Calculated properties

DFT-r2SCAN gives Na8GeO6 (P63cm) a calculated E_gap of 2.16 eV.
DFT-r2SCAN predicts that Co7Gd2 (R-3m) has a magnetic moment per atom of 0.48 μB/atom. Experiment gives Co7Gd2 (phase not stated) a saturation moment per atom of 0.267 μB.
r²SCAN+rVV10 gives Bi3Sc6Sb2Te (C2/m) an electric field gradient V_zz at Sb of -0.45 ×10²¹ V/m², a Sb-site field-gradient asymmetry parameter of 0.29, a modulus of the antimony nuclear quadrupole coupling e²Qq/h of 5.91 MHz, a max. NQR freq. (Sb) of 1.74 MHz, an electric field gradient V_zz at Te of -1.13 ×10²¹ V/m² and a Te-site field-gradient asymmetry parameter of 0.71.
r²SCAN+U predicts that Fe3SnV2P6O24 (P1) has a Fermi-level DOS including spin-orbit effects of 0.25 per eV per atom.
DFT-r2SCAN predicts that Cr2InNa3Se6 (C2/m) has a N_V (300 K) of 6.6e+19 cm^-3, an energy offset ΔE to the next same-spin valence band of 0.00 eV and a splitting between the highest spin-up and highest spin-down valence states of 0.08 eV.
DFT-r2SCAN gives GaAu11Sr (C2/m) a ρλ along the worst axis of 22.1 ×10⁻¹⁶ Ω m².
DFT-r2SCAN gives Ga2InPd8 (Immm) an electric field gradient V_zz at In of -2.33 ×10²¹ V/m², an In-site field-gradient asymmetry parameter of 0.91, a modulus of the indium nuclear quadrupole coupling e²Qq/h of 43.6 MHz, a max. NQR freq. (In) of 6.75 MHz, an electric field gradient V_zz at Ga of 2.36 ×10²¹ V/m² and a Ga-site field-gradient asymmetry parameter of 0.87.
r²SCAN+rVV10 predicts that YRb2P2S7 (C2) has a conduction-band effective mass of 1.10 m_e.